First-principles data

Compound & Symmetry & Case & Functional & Remark & Result \\
\hline
monoclinic BiSb$_{3}$Te$_{6}$ & #6 & sheet, 1-layer slab & PBE+D3(BJ) & - & average nearest-neighbor distance ⟨d$_{NN}$⟩ 3.020 Å; vertical distance between the top and bottom atoms 7.475 Å; lattice parameter a 4.262 Å; lattice parameter b 7.401 Å \\
wurtzite MgTe (10$\bar{1}$0) surface & - & film thickness 15.8 Å & PBE+D3 & doubtful: it includes the strain energy of another functional's geometry & γ$_{surf}$ 0.42 J m⁻² \\